formula, symmetry, functional, result
Li₂PbSiSe₂S₂, #5, r2SCAN+SOC, magnitude of the valence-band spin splitting 22 meV; valence-band linear Rashba/Dresselhaus spin-splitting coefficient 0.14 eV Å; conduction-band spin splitting Δ_c 810 meV
Ba5Nb2O10, Cmc21, r2SCAN+SOC, magnitude of the valence-band spin splitting 7 meV; conduction-band spin splitting Δ_c 0.00 meV
Rb₃At₂Br, #71, r2SCAN+SOC, magnitude of the valence-band spin splitting 0.00 meV; valence-band linear Rashba/Dresselhaus spin-splitting coefficient 0.00 eV Å; conduction-band spin splitting Δ_c 0.00 meV; conduction-band spin-splitting coefficient α 0.00 eV Å
Mg₂PSe, #8, r2SCAN+SOC, magnitude of the valence-band spin splitting 0.00 meV; conduction-band spin splitting Δ_c 0.00 meV
Cs₅SbO, #71, r2SCAN+SOC, magnitude of the valence-band spin splitting 0.00 meV; valence-band linear Rashba/Dresselhaus spin-splitting coefficient 0.00 eV Å; conduction-band spin splitting Δ_c 0.00 meV; conduction-band spin-splitting coefficient α 0.00 eV Å
Li3YBr4Cl2, C2, r2SCAN+SOC, magnitude of the valence-band spin splitting 0.00 meV; conduction-band spin splitting Δ_c 0.00 meV
CuInHfTe2S, Cmcm, r2SCAN+SOC, magnitude of the valence-band spin splitting 0.00 meV; valence-band linear Rashba/Dresselhaus spin-splitting coefficient 0.00 eV Å; conduction-band spin splitting Δ_c 0.00 meV; conduction-band spin-splitting coefficient α 0.00 eV Å
Ca₂Si₅N₈, #4, r2SCAN+SOC, magnitude of the valence-band spin splitting 2 meV; conduction-band spin splitting Δ_c 0.00 meV
CsSrYCl6, P312, r2SCAN+SOC, magnitude of the valence-band spin splitting 16 meV; conduction-band spin splitting Δ_c 29 meV
Li₂TlAsBr₆, #148, r2SCAN+SOC, magnitude of the valence-band spin splitting 0.00 meV; valence-band linear Rashba/Dresselhaus spin-splitting coefficient 0.00 eV Å; conduction-band spin splitting Δ_c 0.00 meV; conduction-band spin-splitting coefficient α 0.00 eV Å
C5H4N2O7U, P21/c, r2SCAN+SOC, magnitude of the valence-band spin splitting 0.00 meV; valence-band linear Rashba/Dresselhaus spin-splitting coefficient 0.00 eV Å; conduction-band spin splitting Δ_c 0.00 meV; conduction-band spin-splitting coefficient α 0.00 eV Å
KTl₃Br₆, #14, r2SCAN+SOC, magnitude of the valence-band spin splitting 0.00 meV; valence-band linear Rashba/Dresselhaus spin-splitting coefficient 0.00 eV Å; conduction-band spin splitting Δ_c 0.00 meV; conduction-band spin-splitting coefficient α 0.00 eV Å